Calculated properties

According to harmonic transition-state theory on optB88-vdW//rev-vdW-DF2, the reaction RhCl(CO)2* → Rh(CO)2* + Cl* on Rh(211) precovered with 11.2 H per nm² (1.07 nm² cell) (remark: the same calculation in rev-vdW-DF2 missed its lab check on clean surfaces' barriers; the barrier may be too high, as the path starts above the reactants' lowest state; may be too fast, as any rise to the separated fragments isn't counted) has a base-10 logarithm of the forward reaction rate constant in s⁻¹ at 200 °C of 7.3, a base-10 logarithm of the forward reaction rate constant in s⁻¹ at 300 °C of 8.3 and a base-10 logarithm of the forward reaction rate constant in s⁻¹ at 400 °C of 8.9.
At the harmonic transition-state theory on optB88-vdW//rev-vdW-DF2 level, the decomposition of adsorbed SiH2OC(CF3)(CHC(CF3)(O)) to adsorbed hfac and SiH2 on Ir(100) (hfac: hexafluoroacetylacetonate) (remark: the same calculation in rev-vdW-DF2 missed its lab check on barriers; the saddle is mainly another motion than the bond's breaking; further bonds break past the saddle) shows a base-10 logarithm of the forward reaction rate constant in s⁻¹ at 200 °C of 9.7, a base-10 logarithm of the forward reaction rate constant in s⁻¹ at 300 °C of 10.3, a base-10 logarithm of the forward reaction rate constant in s⁻¹ at 400 °C of 10.7 and a base-10 logarithm of the per-site reverse rate constant in s⁻¹ at 300 °C and unit coverages of 8.1.